Computed values

crystal	space group	method	result
BiSc4Te3	Cmmm	r²SCAN+rVV10	elastic constant C44 21.0 GPa; elastic constant C55 73.3 GPa; elastic constant C66 21.2 GPa
CsSmO2	P63/mmc	r2SCAN	⟨q_Bader⟩(Cs) 0.78 e; ⟨q_Bader⟩(Sm) 2.12 e; ⟨q_Bader⟩(O) -1.45 e
Ba2AlSbSe5	Cmc21	r²SCAN+rVV10	electron effective mass along [100] 0.22 m_0; m_e* along b 4.4 m_0; effective mass of electrons along the crystallographic c axis 5.7 m_0
SrGaC	C2/m	r2SCAN	elastic constant C44 27.4 GPa; elastic constant C55 32.8 GPa; elastic constant C66 28.3 GPa; elastic constant C15 13.7 GPa; elastic constant C25 -2.5 GPa; elastic constant C35 2.5 GPa
Sr3Pb3SnS8	R-3m	r²SCAN+rVV10	computed E_g^dir 1.30 eV; computed band gap in the presence of spin-orbit coupling 0.83 eV
Mn2Cl3F	C2/m	r²SCAN+U+rVV10	m_e* along b 0.84 m_0
K2InPuF8	I-4m2	r2SCAN	electron effective mass m_n* (density of states) 18 m_0; effective density of states at the conduction band edge at 300 K 1.9e+21 cm^-3; energy of the next same-spin conduction band above the lowest conduction band 0.02 eV; opposite-spin CB edge relative to the overall CB minimum 0.06 eV; hole density-of-states effective mass 25 m_0; valence-band effective DOS at 300 K 3.2e+21 cm^-3
Mn2TiSnO6	R3	r²SCAN+U	Mn spin moment magnitude (with SOC) 4.17 μB
LaPd10Cu2	Fmmm	r2SCAN	unscreened Drude ħω_p 3.27 eV; smallest principal value of unscreened ħω_p 2.85 eV; ħω of the lowest plasmon 8.23 eV; plasmonic quality factor −ε_1/ε_2 at 633 nm 0.15; solar-weighted absorptance of an optically thick sample 39 %; visible transmittance T_vis at a film thickness of 10 nm 24 %
FeAsO4	P-1	r²SCAN+U	magnetization M 0.00 Bohr magnetons per atom
Mg2Rh5GaB2	P4/mbm	r2SCAN	first-neighbor distance r(Rh–B) 2.14 angstrom; first-neighbor distance r(Rh–Ga) 2.57 angstrom; first-neighbor distance r(Mg–B) 2.61 angstrom
La2Ni3CuSi4	P-4m2	r2SCAN	abs(C_Q) for Cu 1.63 MHz; highest NQR transition frequency for Cu 0.814 MHz